WSi<sub>2</sub> (C11b) (211) twin boundary with S on Si sites, replacing the least crowded silicon atom, one solute atom for every 0.85 nm²; r2SCAN (remark: not checked against measurements); bulk-to-segregation-site energy difference for the solute, substitutional in bulk WSi<sub>2</sub> as reference (negative = exothermic segregation): -1.06 eV
B substituting for Si at the coincidence interface of tetragonal WSi2(110) with Si-terminated 3C-SiC(111), one solute atom per 0.71 nm², matched at 4:9 surface cells, rotated by 0.2°, SiC strained by -1.7% and -2.5%; PBEsol (remark: not checked against measurements; an idealized interface, with no sites tried inside the SiC); energy of the solute at its most stable segregation site minus that on a substitutional site in bulk WSi<sub>2</sub>: 0.30 eV